Computed values

| Formula | Space group | Method | Formation energy [eV per atom] |
|---|---|---|---|
| 3R-silver gallate | - | DFT-r2SCAN | -1.42 |
| VMo2C2 | Cm | DFT-r2SCAN | -0.28 |
| Sc2NiSi | Pmn21 | DFT-PBE | -0.68 |
| ScAlCO | R-3m | r²SCAN+D4 | -1.95 |
| K2MgGeO4 | I-4 | r²SCAN+U | -2.27 |
| KLuHgF6 | P-6 | DFT-r2SCAN | -3.18 |
| Bi2PtO2 | I4/mmm | r²SCAN+rVV10 | -0.66 |
| RbNiO3 | P63/mmc | r²SCAN+U | -0.89 |
| Li2CoInO4 | C2/m | DFT-r2SCAN | -1.80 |
| scandium thiophosphate | C2/m | r²SCAN+rVV10 | -1.08 |
| Hf2MoIn | Fm-3m | DFT-r2SCAN | -0.15 |
| Cs3Ag2CrTe3 | P4/nmm | DFT-r2SCAN | -0.70 |
| Ni2GeCl6 | Pnnm | r²SCAN+U+rVV10 | -0.89 |
| NbC10F5 | Cmmm | r²SCAN+rVV10 | -1.19 |
| CsKSn2O3 | R-3m | DFT-PBE | -1.41 |
| LuAgPb | P-62m | DFT-r2SCAN | -0.36 |